DFT results

When K3ScH5F (P1) is calculated with PET-MAD-S 1.6 (machine-learned potential), the VRH shear modulus G is 9.08 GPa, the polycrystalline Young's modulus (Hill) is 23.81 GPa, the Γ-point frequency of the computational cell's topmost phonon branch is 1409 1/cm, the ν (Hill average) is 0.311, the vL (polycrystal) is 4.347 km s⁻¹ and the isotropic aggregate VS is 2.275 km s⁻¹.